Simulation summary

DD-RSH-CAM with spin-orbit coupling gives GeSi4C5 (Imm2) a calculated excess of the least direct gap over the band gap by DD-RSH-CAM of 0.02 eV.

r2SCAN+rVV10 gives a (1 0 3)-oriented Ta<sub>3</sub>C surface (Immm) a work function of 4.1 eV.

r²SCAN gives CaPt<sub>2</sub>Be<sub>2</sub> (I4/mmm) a bulk modulus of 92 GPa.

isotropic Eliashberg theory in r2SCAN gives Ni2BeSi (Fm-3m) a superconducting temperature by isotropic Eliashberg theory in r2SCAN of 0.5 K.

PBEsol predicts that a (3 1 1)-oriented NaCl-type germanium arsenide surface has a work function of 4.6 eV.

BSE on r2SCAN gives nitrosonium tetrafluoroborate (P2<sub>1</sub>2<sub>1</sub>2<sub>1</sub>) (element: N) a depth of the N K edge's first peak under the conduction band by the Bethe-Salpeter equation of 9.1 eV and a linear dichroism of the N K edge of 23.54 Mb.

linear response in r2SCAN gives LiMg (Fd-3m) (spin-orbit: if heavy) an electron-phonon coupling λ of 0.33.

r²SCAN gives Ni<sub>2</sub>Pd<sub>3</sub> (P4/nmm) a largest atomic moment of 1.08 μB, a magnetisation of 0.47 T, a size of the spin polarisation at Fermi level of 64 % and a lead of parallel spins over the best other order of 6 meV per magnetic atom.

r2SCAN+rVV10 predicts that CuAu<sub>3</sub>Ga<sub>2</sub>Al<sub>2</sub>Te<sub>8</sub> (P-4) (temperature: 300) has a lattice thermal conductivity in its best direction at 300 K by the Boltzmann equation in r2SCAN of 0.41 W/(m K), a mean lattice thermal conductivity with one isotope of each element at 300 K by the Boltzmann equation in r2SCAN of 0.39 W/(m K), a share of the heat-carrying phonons' scattering that is by four-phonon collisions at 300 K by the Boltzmann equation in r2SCAN of 26.2 %, a free path beyond which half of the heat is carried at 300 K by the Boltzmann equation in r2SCAN of 4.2 nm, a lattice thermal conductivity along a at 300 K by the Boltzmann equation in r2SCAN of 0.41 W/(m K) and a lattice thermal conductivity along b at 300 K by the Boltzmann equation in r2SCAN of 0.41 W/(m K).

r²SCAN predicts that CuAl<sub>2</sub>Si<sub>2</sub>As<sub>5</sub> (C2) has a Young's modulus of 120 GPa.

r2SCAN+U gives neodymium oxytungstate (P2/c) (remark: 4f moments left out) a net magnetic moment of 0.0 μB/atom.

r2SCAN+rVV10 predicts that TmZr<sub>2</sub>Te<sub>3</sub> (P-62m) (remark: 4f levels left out) has a calculated band gap of 0.0 eV.

r2SCANh predicts that Bi3AlO6 (Cmc21) has a net magnetic moment of 0.0 μB/atom.

r²SCAN predicts that La<sub>6</sub>Co<sub>2</sub>Ga (Immm) has a density of 6.68 g/cm³, an energy above competing phases of 38 meV/atom, a cohesive energy of 4.15 eV/atom and a states at Fermi level of 0.58 per eV per atom.

r²SCAN predicts that PdSiSe (Pca21) has a density of 6.61 g/cm³, an energy above competing phases of 137 meV/atom and a cohesive energy of 4.23 eV/atom.

HSE06, on the structure from r2SCAN+rVV10 gives HfGe<sub>4</sub>S<sub>6</sub> (R3c) an electronic permittivity in HSE06 of 9.88.

r²SCAN gives ZnAl<sub>5</sub>As<sub>6</sub> (P31m) a bulk modulus of 72 GPa.

r²SCAN gives half-Heusler LiAlGe a bulk modulus of 62 GPa.

r²SCAN predicts that a (1 0 0)-oriented Ba<sub>4</sub>Pb<sub>3</sub>Ti<sub>4</sub>Nb<sub>4</sub>O<sub>24</sub> surface (P-43m) has a surface energy of 0.9 J/m2.

strained cells' levels (r2SCAN, without spin-orbit coupling) gives Lu<sub>2</sub>Y<sub>2</sub>C<sub>3</sub> (I2<sub>1</sub>3) (temperature: 600, bands: hse06, carriers: holes, doping: 19) a holes' deformation potential of 1.2 eV.

Boltzmann equation in PET-MAD, on a structure that the potential relaxed and DFT didn't predicts that Sr2CdSb2 (Cmc21) (temperature: 300) has a share of the lattice thermal conductivity that is tunnelling between modes at 300 K by the Boltzmann equation in a learned potential of 15.17 %, a share of the heat-carrying phonons' scattering that is by four-phonon collisions at 300 K by the Boltzmann equation in a learned potential of 6.8 %, a free path beyond which half of the heat is carried at 300 K by the Boltzmann equation in a learned potential of 12.6 nm, a lattice thermal conductivity along a at 300 K by the Boltzmann equation in a learned potential of 1.37 W/(m K), a lattice thermal conductivity along b at 300 K by the Boltzmann equation in a learned potential of 0.74 W/(m K) and a lattice thermal conductivity along c at 300 K by the Boltzmann equation in a learned potential of 0.93 W/(m K).

r²SCAN predicts that AgTaO3 (R-3c) has a density of 9.23 g/cm³, an energy above competing phases of -1 meV/atom and a cohesive energy of 6.10 eV/atom. Experimentally, AgTaO3 (perovskite type) has a density of 9.244 g/cm³ (X-ray cell volume).

r²SCAN gives the (11-23) surface of Ta2V3Si (P63/mmc) a surface energy of 2.9 J/m2.

r2SCAN+rVV10 gives In<sub>2</sub>GeO<sub>2</sub>N<sub>2</sub> (Imma) a density of 7.03 g/cm³, an energy above competing phases of 169 meV/atom and a cohesive energy of 4.36 eV/atom.